Compound  Symmetry  Functional  Result
monoclinic copper(II) fluoride  P21/c  DFT (r2SCAN)  DOS effective mass md* of the conduction band 10 m0; NC (300 K) 8.4e+20 per cm³; energy distance to the next-lowest conduction band with the same spin orientation 0.00 eV; effective hole mass 4.6 m0; effective hole mass for density of states calculations 4.5 m0; valence band effective density of states Nv at 300 K 2.4e+20 per cm³
barium indate  C2/m  DFT (r2SCAN)  DOS effective mass md* of the conduction band 0.34 m0; NC (300 K) 4.9e+18 per cm³; gap to the next-higher conduction band 3.37 eV; effective hole mass 2.9 m0; effective hole mass for density of states calculations 9.1 m0; valence band effective density of states Nv at 300 K 6.9e+20 per cm³
K2UTcO6  Fm-3m  DFT (r2SCAN)  DOS effective mass md* of the conduction band 46 m0; NC (300 K) 7.9e+21 per cm³; energy distance to the next-lowest conduction band with the same spin orientation 0.00 eV; effective hole mass 0.98 m0; effective hole mass for density of states calculations 2.2 m0; valence band effective density of states Nv at 300 K 8e+19 per cm³
Na2BaU2S7  I4/mmm  r²SCAN+rVV10  DOS effective mass md* of the conduction band 15 m0; NC (300 K) 1.5e+21 per cm³; energy distance to the next-lowest conduction band with the same spin orientation 0.00 eV; effective hole mass for density of states calculations 31 m0; valence band effective density of states Nv at 300 K 4.4e+21 per cm³; ΔE to next VB (same spin) 0.00 eV
RbLiZn3O4  Cm  DFT (r2SCAN)  DOS effective mass md* of the conduction band 0.32 m0; NC (300 K) 4.5e+18 per cm³; gap to the next-higher conduction band 4.02 eV; effective hole mass 2.1 m0; effective hole mass for density of states calculations 3.3 m0; valence band effective density of states Nv at 300 K 1.5e+20 per cm³
C14H24Cl2N4O10  P-1  r²SCAN+rVV10  DOS effective mass md* of the conduction band 12 m0; NC (300 K) 1e+21 per cm³; gap to the next-higher conduction band 0.00 eV; effective hole mass 45 m0; effective hole mass for density of states calculations 14 m0; valence band effective density of states Nv at 300 K 1.3e+21 per cm³
Tl2TiCl2F4  C2/m  DFT (r2SCAN)  DOS effective mass md* of the conduction band 19 m0; NC (300 K) 2.1e+21 per cm³; gap to the next-higher conduction band 0.00 eV; effective hole mass 1.4 m0; effective hole mass for density of states calculations 3.7 m0; valence band effective density of states Nv at 300 K 1.8e+20 per cm³
Y2NpO6  P42/mnm  DFT (r2SCAN)  DOS effective mass md* of the conduction band 3.2 m0; NC (300 K) 1.5e+20 per cm³; energy distance to the next-lowest conduction band with the same spin orientation 0.03 eV; separation between the spin-up and spin-down conduction band minima 0.09 eV; effective hole mass for density of states calculations 27 m0; valence band effective density of states Nv at 300 K 3.6e+21 per cm³
Ce3CmZr4O14  R-3m  r²SCAN+U  DOS effective mass md* of the conduction band 0.50 m0; NC (300 K) 8.8e+18 per cm³; energy distance to the next-lowest conduction band with the same spin orientation 0.33 eV; separation between the spin-up and spin-down conduction band minima 0.09 eV; effective hole mass for density of states calculations 19 m0; valence band effective density of states Nv at 300 K 2.1e+21 per cm³
Sm2UO6  Immm  DFT (r2SCAN)  DOS effective mass md* of the conduction band 11 m0; NC (300 K) 8.7e+20 per cm³; gap to the next-higher conduction band 0.40 eV; effective hole mass 1.6 m0; effective hole mass for density of states calculations 2.7 m0; valence band effective density of states Nv at 300 K 1.1e+20 per cm³
KCrO3(IO3)  P21/c  r²SCAN+rVV10  DOS effective mass md* of the conduction band 6.9 m0; NC (300 K) 4.5e+20 per cm³; gap to the next-higher conduction band 0.00 eV; effective hole mass 16 m0; effective hole mass for density of states calculations 13 m0; valence band effective density of states Nv at 300 K 1.1e+21 per cm³
LiSrSeCl  R-3m  r²SCAN+rVV10  DOS effective mass md* of the conduction band 1.5 m0; NC (300 K) 4.6e+19 per cm³; gap to the next-higher conduction band 0.40 eV; effective hole mass 2.1 m0; effective hole mass for density of states calculations 4.0 m0; valence band effective density of states Nv at 300 K 2e+20 per cm³
NaInGe2O6  C2/c  DFT (r2SCAN)  DOS effective mass md* of the conduction band 0.34 m0; NC (300 K) 4.9e+18 per cm³; gap to the next-higher conduction band 2.78 eV; effective hole mass 3.9 m0; effective hole mass for density of states calculations 6.7 m0; valence band effective density of states Nv at 300 K 4.4e+20 per cm³
Cs2Sc2NpS6  C2/m  r²SCAN+rVV10  DOS effective mass md* of the conduction band 5.3 m0; NC (300 K) 3e+20 per cm³; energy distance to the next-lowest conduction band with the same spin orientation 0.01 eV; effective hole mass 7.4 m0; effective hole mass for density of states calculations 7.5 m0; valence band effective density of states Nv at 300 K 5.2e+20 per cm³
CsYMgSe3  Cmcm  r²SCAN+rVV10  DOS effective mass md* of the conduction band 1.3 m0; NC (300 K) 3.6e+19 per cm³; gap to the next-higher conduction band 0.22 eV; effective hole mass 1.3 m0; effective hole mass for density of states calculations 2.0 m0; valence band effective density of states Nv at 300 K 6.9e+19 per cm³
BiCm3Sn4O14  R-3m  DFT (r2SCAN)  DOS effective mass md* of the conduction band 0.31 m0; NC (300 K) 4.4e+18 per cm³; energy distance to the next-lowest conduction band with the same spin orientation 1.04 eV; separation between the spin-up and spin-down conduction band minima 0.05 eV; effective hole mass 2.6 m0; effective hole mass for density of states calculations 2.9 m0
C16H18N4O2  P-1  r²SCAN+rVV10  DOS effective mass md* of the conduction band 4.9 m0; NC (300 K) 2.7e+20 per cm³; gap to the next-higher conduction band 0.24 eV; effective hole mass 10 m0; effective hole mass for density of states calculations 10 m0; valence band effective density of states Nv at 300 K 8.3e+20 per cm³
chromium arsenate  Cmcm  r²SCAN+U  DOS effective mass md* of the conduction band 1.1 m0; NC (300 K) 2.7e+19 per cm³; energy distance to the next-lowest conduction band with the same spin orientation 0.02 eV; effective hole mass 6.8 m0; effective hole mass for density of states calculations 14 m0; valence band effective density of states Nv at 300 K 1.4e+21 per cm³
BaAu2SiSe4  I222  r²SCAN+rVV10  DOS effective mass md* of the conduction band 0.28 m0; NC (300 K) 3.6e+18 per cm³; gap to the next-higher conduction band 1.77 eV; effective hole mass 0.42 m0; effective hole mass for density of states calculations 0.56 m0; valence band effective density of states Nv at 300 K 1e+19 per cm³
Cs3BiV2O8  P-3m1  DFT (r2SCAN)  DOS effective mass md* of the conduction band 20 m0; NC (300 K) 2.3e+21 per cm³; gap to the next-higher conduction band 0.00 eV; effective hole mass 6.9 m0; effective hole mass for density of states calculations 8.6 m0; valence band effective density of states Nv at 300 K 6.4e+20 per cm³
Eu(H2SO4)2(HSO4)2  P-1  r²SCAN+rVV10  DOS effective mass md* of the conduction band 0.36 m0; NC (300 K) 5.4e+18 per cm³; energy distance to the next-lowest conduction band with the same spin orientation 1.16 eV; separation between the spin-up and spin-down conduction band minima 0.12 eV; effective hole mass for density of states calculations 23 m0; valence band effective density of states Nv at 300 K 2.7e+21 per cm³
Ba3MgGe2O8  P-3m1  DFT (r2SCAN)  DOS effective mass md* of the conduction band 0.40 m0; NC (300 K) 6.4e+18 per cm³; gap to the next-higher conduction band 0.92 eV; effective hole mass 5.2 m0; effective hole mass for density of states calculations 7.5 m0; valence band effective density of states Nv at 300 K 5.1e+20 per cm³
spinel MgGa2O4  Fd-3m  DFT (r2SCAN)  DOS effective mass md* of the conduction band 0.31 m0; NC (300 K) 4.3e+18 per cm³; gap to the next-higher conduction band 2.79 eV; effective hole mass 3.1 m0; effective hole mass for density of states calculations 8.4 m0; valence band effective density of states Nv at 300 K 6.1e+20 per cm³
YMn2PaO8  C2  r²SCAN+U  DOS effective mass md* of the conduction band 1.9 m0; NC (300 K) 6.4e+19 per cm³; energy distance to the next-lowest conduction band with the same spin orientation 0.24 eV; separation between the spin-up and spin-down conduction band minima 1.18 eV; effective hole mass 3.2 m0; effective hole mass for density of states calculations 2.9 m0
K3FeIn2O6  C2/m  r²SCAN+U  DOS effective mass md* of the conduction band 1.5 m0; NC (300 K) 4.7e+19 per cm³; energy distance to the next-lowest conduction band with the same spin orientation 0.18 eV; effective hole mass 5.7 m0; effective hole mass for density of states calculations 7.0 m0; valence band effective density of states Nv at 300 K 4.6e+20 per cm³
BaWN3  P1  DFT (r2SCAN)  DOS effective mass md* of the conduction band 3.3 m0; NC (300 K) 1.5e+20 per cm³; gap to the next-higher conduction band 1.12 eV; effective hole mass 1.3 m0; effective hole mass for density of states calculations 2.3 m0; valence band effective density of states Nv at 300 K 8.8e+19 per cm³
NaBaCeCl6  P-31c  r²SCAN+U  DOS effective mass md* of the conduction band 30 m0; NC (300 K) 4.1e+21 per cm³; energy distance to the next-lowest conduction band with the same spin orientation 0.00 eV; separation between the spin-up and spin-down conduction band minima 0.85 eV; effective hole mass for density of states calculations 26 m0; valence band effective density of states Nv at 300 K 3.3e+21 per cm³
Ge(PO4)(OH)  P21/c  DFT (r2SCAN)  DOS effective mass md* of the conduction band 0.49 m0; NC (300 K) 8.7e+18 per cm³; gap to the next-higher conduction band 1.25 eV; effective hole mass 2.3 m0; effective hole mass for density of states calculations 4.7 m0; valence band effective density of states Nv at 300 K 2.6e+20 per cm³
Li4Am(BO3)2  P42/mnm  DFT (r2SCAN)  DOS effective mass md* of the conduction band 4.5 m0; NC (300 K) 2.4e+20 per cm³; energy distance to the next-lowest conduction band with the same spin orientation 0.00 eV; separation between the spin-up and spin-down conduction band minima 0.78 eV; effective hole mass for density of states calculations 29 m0; valence band effective density of states Nv at 300 K 3.8e+21 per cm³
Cs3Y2BiSe6  C2/m  r²SCAN+rVV10  DOS effective mass md* of the conduction band 1.2 m0; NC (300 K) 3.3e+19 per cm³; gap to the next-higher conduction band 0.40 eV; effective hole mass 1.4 m0; effective hole mass for density of states calculations 5.2 m0; valence band effective density of states Nv at 300 K 3e+20 per cm³
Rb3V(PO4)2  P-3m1  r²SCAN+U  DOS effective mass md* of the conduction band 6.1 m0; NC (300 K) 3.8e+20 per cm³; energy distance to the next-lowest conduction band with the same spin orientation 1.19 eV; effective hole mass 4.6 m0; effective hole mass for density of states calculations 7.1 m0; valence band effective density of states Nv at 300 K 4.8e+20 per cm³
barium tetragermanate-type BaSi4O9  P321  DFT (r2SCAN)  DOS effective mass md* of the conduction band 0.70 m0; NC (300 K) 1.5e+19 per cm³; gap to the next-higher conduction band 0.31 eV; effective hole mass 2.6 m0; effective hole mass for density of states calculations 3.6 m0; valence band effective density of states Nv at 300 K 1.7e+20 per cm³